Calculated properties

Within r²SCAN, TaNiSi2 (100) (Pmn21) (8.2 Å thick) (remark: doubtful: it includes the strain energy of another functional's geometry) is found to have a surface energy of 1.22 J/m².